We ran r2SCAN+U on Sr₃LaBiCu₂HgO₁₀ in P1 and found that its N(EF) with SOC is 0.10 per eV per atom.
We ran r2SCAN on ScCo₄Sb₂ in P4₂/mnm and found that its volume per atom is 15.7 Å3/atom.
We ran HSE06 on YbS₂ in P-1 and found that its maximum magnitude of the atomic-sphere moment μ(Yb) is 0.53 μ_B.
We ran r2SCAN+rVV10 on Sb5O7F in C2/m and found that its mean atoms-in-molecules (AIM) charge on Sb is 1.96 e, its mean atoms-in-molecules (AIM) charge on O is -1.29 e and its mean atoms-in-molecules (AIM) charge on F is -0.81 e.
When Ba2Pt3CuGe4 in P-4m2 is calculated with r2SCAN, the formation energy is -0.69 eV atom⁻¹.
When Ca3Mg2Ag7 in R-3m is calculated with r2SCAN, the mean atoms-in-molecules (AIM) charge on Ca is 1.37 e, the mean atoms-in-molecules (AIM) charge on Mg is 1.37 e and the mean atoms-in-molecules (AIM) charge on Ag is -0.98 e.
We ran r2SCAN on Ba₄MgSb₃O₁₂ in Im-3m and found that its D(EF) is 0.075 per eV per atom.
We ran r2SCAN+rVV10 on RbTlS in Pnma and found that its mean atoms-in-molecules (AIM) charge on Rb is 0.79 e, its mean atoms-in-molecules (AIM) charge on Tl is 0.35 e and its mean atoms-in-molecules (AIM) charge on S is -1.14 e.
We ran r2SCAN on LiZn4As3 in R-3m and found that its Zn 3d electron count per atom (filled states) is 10, its occupied Zn 3d band centre relative to the VBM is -7.61 eV, its As 4s electron count per atom (filled states) is 1.8, its occupied As 4s band centre relative to the VBM is -11.22 eV, its As 4p electron count per atom (filled states) is 4.7 and its occupied As 4p band centre relative to the VBM is -3.08 eV.
When Mg₂GaAs in R-3m is calculated with r2SCAN, the wavelength at the reflectance minimum is 610 nm and the reflectance at the local minimum of the reflection spectrum is 34 %.
We ran r2SCAN+rVV10 on C₁₅H₁₅NO₈ in P-1 and found that its formation energy is -0.33 eV atom⁻¹.
We ran r2SCAN+U shifted to the HSE06 gap on AgMgNiF₆ in C2/c and found that its refractive index extrapolated to infinite wavelength is 1.74, its electronic dielectric constant is 3.03, its n at 589 nm is 2.13, its long-wavelength Δn is 0.130, its refractive-index anisotropy at 589 nm is 0.243 and its direct absorption edge (α = 1 μm⁻¹) is 2.12 eV.
We ran r2SCAN on Ba₆Sr₈Ca in R-3 and found that its shortest Sr–Sr distance is 4.01 angstrom, its first-neighbor distance r(Ba–Sr) is 4.21 angstrom and its first-neighbor distance r(Ba–Ca) is 4.23 angstrom.
We ran r2SCAN shifted to the HSE06 gap on Ba₂HCl₂F in P4/nmm and found that its refractive index extrapolated to infinite wavelength is 1.76, its electronic dielectric constant is 3.09, its n at 589 nm is 1.79, its long-wavelength Δn is 0.007, its refractive-index anisotropy at 589 nm is 0.007 and its Abbe no. is 40.
We ran r2SCAN on SrNb5O13 in Pbcm and found that its main component Vzz of the EFG tensor at Sr is 10.4 ×10²¹ V/m², its electric field gradient asymmetry η at the strontium nucleus is 0.76, its magnitude of CQ(Sr) is 76.7 MHz and its highest zero-field quadrupole resonance frequency of the Sr nuclei is 12.2 MHz.
We ran r2SCAN+rVV10 shifted to the HSE06 gap on MgCd3Br8 in R-3m and found that its direct absorption edge (α = 1 μm⁻¹) is 4.39 eV, its theoretical energy difference ΔE (absorption onset minus band gap) is 0.22 eV, its direct absorption edge (α = 10 μm⁻¹) is 5.11 eV, its direct contribution to the absorption coefficient at 589 nm is 0.00 per μm and its ideal PCE at 0.5 μm absorber thickness (direct transitions only) is 0.0 %.
We ran r2SCAN on LaMgAu4Zn2 in R-3m and found that its optical dielectric constant (real part, 633 nm) is -12 and its dielectric loss factor ε″ at 633 nm wavelength is 16.
We ran r2SCAN+rVV10 on CmS2Br2 in C2/m and found that its M_tot is 0.00 μB per formula unit.
When Y₈Ga₃Se₄S in R-3m is calculated with r2SCAN, the Y 4d PDOS at EF (states/eV/Y atom) is 0.39, the Ga 4s PDOS at EF (states/eV/Ga atom) is 0.002, the Ga 4p PDOS at EF (states/eV/Ga atom) is 0.39, the Se 4p PDOS at EF (states/eV/Se atom) is 0.038 and the S 3p PDOS at EF (states/eV/S atom) is 0.024.
We ran r2SCAN+rVV10 shifted to the HSE06 gap on RbPb2LaBr8 in P2/m and found that its direct absorption edge (α = 1 μm⁻¹) is 4.22 eV, its theoretical energy difference ΔE (absorption onset minus band gap) is 0.41 eV, its direct absorption edge (α = 10 μm⁻¹) is 4.40 eV, its direct contribution to the absorption coefficient at 589 nm is 0.00 per μm and its ideal PCE at 0.5 μm absorber thickness (direct transitions only) is 0.0 %.
We ran r2SCAN+rVV10 on Ba2ScPd3Sb4 in P-4m2 and found that its theoretical Eg^SOC is 0.00 eV.
When the 155Gd Mössbauer spectrum of C₁₆H₂₀Gd₂O₂₀S₂ in P-1 is calculated with r2SCAN+rVV10, the Gd IS (vs. SmPd₃ source) is 0.60 mm/s, the Gd quadrupole interaction eQV_zz is 4.65 mm/s, the main component Vzz of the EFG tensor at Gd is 10.6 ×10²¹ V/m² and the electric field gradient asymmetry η at the gadolinium nucleus is 0.61.
We ran r2SCAN on Hf₂MoZn in P4/mmm and found that its single-crystal elastic constant C11 is 216 GPa, its single-crystal elastic constant C12 is 86.9 GPa, its single-crystal elastic constant C13 is 125 GPa, its single-crystal elastic constant C33 is 193 GPa, its single-crystal elastic constant C44 is 82.5 GPa and its single-crystal elastic constant C66 is 51.2 GPa.
When Ge₃Sb₂O₉ in P6₃/m is calculated with GW (G₀W₀@r2SCAN), the theoretical band gap is 5.55 eV.